First-principles data

Q: What does r2SCAN+rVV10 give for AgBi4Cu3O4S4 in No. 111?
A: The E_form is -0.8 eV atom⁻¹.

Task: estimate the HSE06 hybrid DFT result for MoB3As5 in No. 156.
Answer: calculated smallest valence-to-conduction band separation at the same k-point 0.82 eV

Q: What does r2SCAN+rVV10 give for LiScAl2 in No. 123?
A: The ρ_calc is 2.49 g/cm3, the E_compound − E_competing phases is 98 meV atom⁻¹, the E_coh is 3.63 eV atom⁻¹ and the N(EF) is 0.55 per eV per atom.

Q: What does r2SCAN+DMFT at 600 K with a fixed double counting give for Mn3Al2Si4 in No. 139 (double counting: fixed, bands: r2scan, kelvin: 600)?
A: The sensitivity of the electrical resistivity to a factor-of-ten decrease in the assumed scattering rate is 33 % and the κe(600 K) from paramagnetic DMFT is 3.1 W/(m K).

Q: What does r2SCAN meta-GGA give for CuAu2TaTe4 in P-42m?
A: The E_form is -0.3 eV atom⁻¹.

Q: What does r2SCAN meta-GGA give for Y2Zr2O7 (yttrium zirconate) in No. 2?
A: The calculated smallest valence-to-conduction band separation at the same k-point is 4.23 eV.

Q: What does Boltzmann equation in r2SCAN give for BeSiS3 in No. 132 (temperature: 300)?
A: The r2SCAN BTE lattice thermal conductivity at room temperature, averaged over x, y and z is 18.12 W/(m K), the lowest directional κL at room temperature (r2SCAN) is 17.1 W/(m K), the κL,max/κL,min at room temperature (r2SCAN, BTE) is 1.17, the mean relative spectral width of the phonon modes at room temperature from Boltzmann transport theory at the r²SCAN level is 0.52 % and the wave-like tunneling fraction of the lattice thermal conductivity at room temperature from the Boltzmann transport equation with r2SCAN is 1.33 %.

Task: estimate the HSE06+D3 result for TaW12ReS28 in No. 6.
Answer: E_form -0.9 eV atom⁻¹

Task: estimate the r2SCAN+rVV10 result for PbSnGe2Te4 in No. 160 (temperature: 300).
Answer: c-axis lattice thermal conductivity at room temperature from the Boltzmann transport equation with r2SCAN 0.77 W/(m K)

Q: What does r2SCAN meta-GGA give for SnTa2MoSe3S3 in No. 173?
A: The εs is 22.

Task: estimate the r2SCAN meta-GGA result for LaBiO4 in C2/c.
Answer: r2SCAN-BTE κl ∥ a at room temperature 5.39 W/(m K), κL along b at room temperature (r2SCAN, phonon BTE) 3.71 W/(m K), c-axis lattice thermal conductivity at room temperature from the Boltzmann transport equation with r2SCAN 4.76 W/(m K), thermal-conductivity-weighted median phonon mean free path at room temperature from r2SCAN BTE calculations 28.5 nm, isotopically pure average lattice thermal conductivity at room temperature (r2SCAN, BTE) 4.36 W/(m K) and Γ_4ph/Γ_total of heat-carrying phonons at room temperature (r2SCAN, BTE) 5.0 %

Q: What does r2SCAN meta-GGA give for Th3Ni3Sb4 in No. 220?
A: The optical dielectric constant is 23.47, the frequency of the lowest Γ-point optical mode is 76 cm^-1 and the highest phonon frequency at Γ with the non-analytical term correction is 195 cm^-1.

Task: estimate the r2SCAN meta-GGA result for a (010)-oriented ordered Hg0.25Zn0.75O surface in No. 31.
Answer: specific surface energy 0.8 J/m^2

Q: What does r2SCAN+rVV10 give for MoTe3O9 in No. 159?
A: The calculated energy band gap is 2.7 eV.

Task: estimate the HSE06 hybrid DFT result for ordered In0.25Ga0.5Al0.25As in No. 121.
Answer: V/N 24 Å^3/atom

Q: What does r2SCAN meta-GGA give for KW2SbO8 in No. 2?
A: The net spin moment is 0.0 μB/atom.

Task: estimate the r2SCAN, of the electrons alone, at long wavelengths result for HfTa2O7 in Pnna.
Answer: linear birefringence 0.081 and refractive index n 2.203

Task: estimate the r2SCAN meta-GGA result for a (201)-oriented YMgB4 surface in No. 65.
Answer: work function 3.6 eV

Q: What does r2SCAN+rVV10 give for CdSiN2 in No. 33?
A: The net spin moment is 0.0 μB/atom.

Q: What does r2SCAN+U give for TiW2O8 in No. 8?
A: The net spin moment is 0.0 μB/atom.

Q: What does r2SCAN meta-GGA give for V6PtBe in No. 200?
A: The rigidity modulus is 100 GPa and the Young's modulus is 255 GPa.

Q: What does r2SCAN, for the best-conducting or the mean polarisation give for Hf3N4H in No. 99?
A: The lowest plasmon energy ħω_p (highest-conductivity or averaged polarization) is 1.82 eV.

Q: What does HSE06 hybrid DFT give for ReTcSe2S2 in P-1?
A: The calculated smallest valence-to-conduction band separation at the same k-point is 0.79 eV.

Q: What does r2SCAN meta-GGA give for pyrochlore Y2Pt2O7?
A: The r2SCAN full-QHA average linear CTE at room temperature is 6.1 10⁻⁶/K, the fraction of the positive contribution to thermal expansion canceled by modes with negative Grüneisen parameters at room temperature (r2SCAN) is 0.00 % and the lattice heat conductivity over linear thermal expansivity (λ_lat/α) at room temperature with the r2SCAN functional is 3.44 MW/m.